First-principles data

crystal & symmetry & theory & remark & result \\
\hline
rhombohedral V₃Fe₅ & R32 & DFT (r2SCAN) & doubtful & DOS near EF (about ±0.2 eV) 0.551 states/eV per atom; spin polarization P close to the Fermi level -4.53 %; largest atomic spin magnetic moment 2.458 Bohr magnetons \\
rhombohedral CdTlN₃O₆ & R3 & B3PW91 & - & calculated VBM–CBM gap 4.1 eV \\